| Compound | Symmetry | System | Method | ΔV/V0 [%] |
|---|---|---|---|---|
| high-temperature hexagonal CsCuCl3 | P6_3/mmc, hexagonal | pressurized to 1 GPa | GGA-PBE | -5.762 |
| SrZn2Sb2 | P-3m1, trigonal | pressurized to 4 GPa | GGA-PBEsol | -6.944 |
| PdTe2 | P-3m1 | at 8 GPa | r²SCAN | -10.01 |
| Hf4WSi5 | R-3m | at 12 GPa | GGA-PBEsol | -7.148 |
| Zr3TiO8 | P-4m2, tetragonal | pressurized to 6 GPa | GGA-PBEsol | -2.969 |
| shandite Ni3Sn2S2 | - | pressurized to 10 GPa | GGA-PBEsol | -8.550 |
| PbSi4C7 | P-6, hexagonal | pressurized to 3 GPa | PBE+D3(BJ) | -5.787 |
| SnZnO2 | P4mm, tetragonal | pressurized to 2 GPa | PBE+D3(BJ) | -7.090 |
| Sr2HfTiO6 | P4/mmm | at 4 GPa | GGA-PBEsol | -2.104 |
| VNbSiN | R3m | at 3 GPa | r²SCAN | -1.541 |
| SnSiGe2 | P3m1, trigonal | pressurized to 1.5 GPa | GGA-PBE | -2.479 |
| PbBi2Te4 | I-4m2, tetragonal | pressurized to 3 GPa | GGA-PBE | -7.241 |
| 4H-SiC | P6_3mc, hexagonal | pressurized to 9 GPa | GGA-PBEsol | -3.708 |
| HfZrS4 | P-3m1 | at 4 GPa | PBE+D3(BJ) | -7.887 |
| HfTiO4 | P-4m2, tetragonal | pressurized to 10 GPa | GGA-PBE | -5.341 |
| Cu2SbBr | P3m1, trigonal | pressurized to 0.5 GPa | PBE+D3(BJ) | -1.438 |
| tetragonal InTe | I4/mcm, tetragonal | pressurized to 2 GPa | GGA-PBE | -8.098 |
| Cu3Al3N2F6 | P-4m2, tetragonal | pressurized to 2 GPa | GGA-PBE | -2.057 |
| PbTiO2Te | I4mm | at 20 GPa | GGA-PBEsol | -15.56 |
| RuCo2Ni2Si10 | I4mm, tetragonal | pressurized to 8 GPa | GGA-PBEsol | -3.964 |
| Li2TaNbO6 | R-3, rhombohedral | pressurized to 4 GPa | GGA-PBE | -2.623 |
| alpha-Si3N4 | P31c, trigonal | pressurized to 1.5 GPa | GGA-PBE | -0.672 |
| Sr2TiN2Br2 | I4/mmm, tetragonal | pressurized to 10 GPa | GGA-PBEsol | -13.14 |
| Ru2Co2Cu3Al7 | P4mm, tetragonal | pressurized to 3 GPa | GGA-PBE | -1.897 |